DFT results

Formula & System & Method & Remark & Isotropic ²⁹Si hyperfine parameter A_iso [MHz] & Anisotropic HF interaction constant b for ²⁹Si (defined by A∥ = a + 2b) [MHz] \\
\hline
Si & Si_i, charge +1, spin 1/2, about C3v symmetry, nucleus: Si with 6 Si at 2.41 to 2.53 Å, part of the defect and with the most spin & DD-PBE0 on HSE06 geometries & this charge is never the stable one; the isotropic part lacks core polarization & -65.7 & -25.7 \\